[r²SCAN] low-density amorphous structure of InGaZnO₄ at 5.24 grams per cubic centimetre, O atom (bonded to 2 In, 1 Ga and 1 Zn; to 2 In and 1 Zn without the defect; 3.40 Å from the defect) at an O vacancy (charge +2; the missing O was bonded to 1 In, 1 Ga and 1 Zn; nearest metals Zn at 2.2 Å, Ga at 3.0 Å, Zn at 3.4 Å, In at 3.4 Å and Zn at 3.4 Å) (remark: not checked against measurements; a learned potential made the glass; the structure isn't a minimum in HSE06; includes a lasting rearrangement of the glass; without the cell's charged background, about 0.2 eV higher per unit of positive charge; with the core hole its sign may differ): initial-state O 1s binding-energy shift (relative to its element's mean in the defect-free film) = -0.06 eV, initial-state O 1s binding-energy shift (relative to the same atom without the defect) = 0.79 eV